TcSi7O16 (space group P1) by r2SCAN0 → ΔHf -2.8 eV/atom
Tl2GeO3 (space group Cmc21) by DFT (r2SCAN) → ΔHf -1.3 eV/atom
Sr7CoTi6Ir2O24 (space group Cm) by DFT (r2SCAN) → ΔHf -2.9 eV/atom
intermetallic Cd7Ga (space group P-6m2) by DFT (r2SCAN) → ΔHf 0.0 eV/atom